Calculated properties

clean Ru(0001), C atom (in C4H9S; bonded to 2 H and 2 C; one of 2 alike) of reacted BuSH (split into C4H9S (on Ru) and H (on Ru)), coverage 0.99 per nm² by PBEsol ΔSCF on r2SCAN+rVV10 geometries (remark: not checked against measurements; other products may be lower) => core-level C 1s binding-energy shift (relative to C bonded to 2 H and 2 C in gaseous BuSH, 1.52 and 1.53 Å from its heavy neighbours, after adding the adsorbate-free surface's work function) -1.14 eV
isolated Mg atom on defective free-standing ML 1H-WSe2 (one V_Se, upper Se sublayer) by r2SCAN+rVV10 (remark: not checked against measurements; the top is a crossing of two electronic states) => penetration barrier from above, relative to the landing site 4.47 eV, energy barrier for penetration through the sheet from below, measured from the landing site 3.36 eV